DFT results

[transition-state theory on HSE06-D3(BJ)//r2SCAN+rVV10] amorphous SiO2 with 4.1 OH per nm², reaction O-H* + Mo(NMe2)4 → O-Mo(NMe2)3* + HNMe2 (Mo(NMe2)4 = tetrakis(dimethylamido)molybdenum) at a full inhibitor layer of acetic acid (bound by AcOH + OH* → C2H3O2* + H2O; 3.4 per nm²), less one molecule per cell,, 1.45 nm² cell, gas at 10 Pa (remark: not checked against measurements; from a constrained structure, not a true saddle; one patch of a glass that a learned potential made; the slab has a lower form; with estimated vibrations): log10 of the site-normalized net reaction rate in s⁻¹ at 150 °C, with competing channels neglected = -4.0, log10 of the site-normalized net reaction rate in s⁻¹ at 250 °C, with competing channels neglected = -4.2, log10 of the site-normalized net reaction rate in s⁻¹ at 350 °C, with competing channels neglected = -4.3